{"compound": "ordered Sr0.5Ca0.5TiO3", "space_group": "I-42m", "method": "PBE+U", "remark": "doubtful: it includes the strain energy of another functional's geometry", "ΔE_mix vs. I4/mcm SrTiO3 and I4/mcm CaTiO3 [meV atom⁻¹]": 5.890}